First-principles data

compound & case & method & remark & lowest segregation energy relative to the same kind of site in bulk TiSi2 (negative if bound) [eV] \\
\hline
Mn on Ti sites of the (101) twin boundary in the C54 polymorph of TiSi2 & 1.24 solute atoms per nm², with a the shortest axis and c the longest & GGA-PBEsol & not checked against measurements & -0.13 \\